DFT results

When an O atom (neighbours Ga at 1.90 Å (which has 4 O), Ga at 1.91 Å (4 O), In at 2.31 Å (7 O), In at 2.63 Å (5 O); 2.82 Å from the defect) at an O vacancy holding two H (charge 0; as two H on metals; the missing O was bonded to 2 In and 2 Zn; nearest metals In at 2.0 Å, Zn at 2.0 Å, Zn at 2.2 Å, In at 2.7 Å and Ga at 3.3 Å) in amorphous InGaZnO4 cooled from the melt at 3 K/ps is calculated with DFT (r2SCAN) (remark: not checked against measurements; a learned potential made the glass; with the core hole its sign may differ), the O 1s binding energy shift without final-state effects, relative to the O average in the defect-free film is 0.37 eV and the initial-state O 1s core-level binding energy shift relative to the same atom in the defect-free structure is 0.35 eV.